Calculated properties

formula  symmetry  case  method  remark  result
MgRhZnGa  F-43m  -  PET-OMAD-S (machine-learned potential)  -  formation energy -0.33 eV/atom
MgZnS2  R3m  -4.5% biaxial strain in the (0001) plane, other dimensions held  r2SCAN  -  energy relative to the unstrained cell 47.82 meV/atom; mean in-plane stress, positive in tension -8.712 GPa
Y3Hg2Ga  P4/mmm  on the lattice of Y3Au2Ga  HSE06  -  density of states within about 0.2 eV of the Fermi level 0.532 states/eV per atom
NaBiS2  R-3m  -  MACE-MPA-0 (machine-learned potential)  -  volume 24.5 Å³/atom
LiVI3  P6_3/mmc  -  PBEsol  not the ground state  magnetic moment 0.60 μB/atom
PbSnSSe  R3m  -  HSE06  -  theoretical smallest direct gap 0.306 eV
Pb3S2Se  P-3m1  -  PBEsol  -  volume 26.6 Å³/atom
Cs2ThBr5I  I4mm  -  HSE06  without LO-TO splitting  highest zone-center phonon 186 cm-1